Calculated properties

* InAlAg<sub>2</sub>SeS<sub>3</sub> (P1): TPSSh theoretical band gap 1.84 eV
* Ta3Nb2 (R-3m): SCAN theoretical band gap 0.00 eV
* AsSI (P3m1): GW (G₀W₀@r2SCAN) theoretical band gap 2.11 eV
* Zn<sub>3</sub>YSb<sub>3</sub> (P6<sub>3</sub>/mmc): r2SCAN+rVV10 (remark: doubtful: the gap is so narrow that the bands may be crossed or inverted) theoretical band gap 0.06 eV
* Hf<sub>2</sub>PbSrS<sub>2</sub>O<sub>4</sub> (Cm): DD-r2SCANH theoretical band gap 3.41 eV
* AlNaSTe (I2<sub>1</sub>2<sub>1</sub>2<sub>1</sub>): hybrid DFT (HSE06) theoretical band gap 3.47 eV
* RuS<sub>2</sub> (Pnnm): HSE03 theoretical band gap 1.75 eV; vs lab value: RuS2 (Pa-3): band gap 1.3 eV
* W<sub>4</sub>Zn<sub>3</sub>CdO<sub>16</sub> (P2): CAM-B3LYP theoretical band gap 7.48 eV
* PdSrP (P-6m2): LAK theoretical band gap 0.00 eV
* W<sub>3</sub>Ta<sub>2</sub>Mo (Cmm2): hybrid DFT (HSE06) theoretical band gap 0.00 eV
* CrV<sub>3</sub>Zr<sub>4</sub>Ge<sub>4</sub> (C2/m): DFT (PBEsol) theoretical band gap 0.00 eV
* Ba2LaSbO6 (R-3): DD-PBE0 theoretical band gap 6.55 eV
* GaIn<sub>3</sub>YN<sub>5</sub> (R3m): DD-r2SCANH theoretical band gap 1.33 eV
* La2Rh (R-3m), -2.4% biaxial strain in the (0001) plane: hybrid DFT (HSE06) theoretical band gap 0.00 eV
* AlIrHfMg (F-43m): HSE03 theoretical band gap 1.37 eV
* Ga<sub>2</sub>CdHf (C2/m): r2SCAN+D3(BJ)-ATM theoretical band gap 0.00 eV